When an In atom (bonded to 5 O; 3.97 Å from the defect) at an O vacancy (charge 0; the missing O was bonded to 1 In, 1 Ga and 1 Zn; nearest metals Zn at 1.3 Å, Ga at 2.0 Å, In at 2.4 Å, Ga at 3.2 Å and Ga at 3.5 Å) in amorphous InGaZnO4 (cooled at 270 K/ps) is calculated with DFT-r2SCAN (remark: not checked against measurements; a learned potential made the glass; with the core hole its sign may differ), the initial-state In 1s binding-energy shift (relative to its element's mean in the defect-free film) is -0.32 eV and the initial-state In 1s binding-energy shift (relative to the same atom without the defect) is 0.14 eV.